First-principles data

We ran DFT (r2SCAN) on LaY3Se8 in Cm (remark: doubtful: the cell and its end members may not have kept one structure) and found that its LaSe2–YSe2 mixing energy (C2/m endmembers as reference) is 8.934 meV/atom.